- monoclinic ZrO2, interstitial chromium (Cr_i): HSE06 (remark: a lower state may be missing; this method missed its lab check) highest stable charge 4 e, lowest stable charge -1 e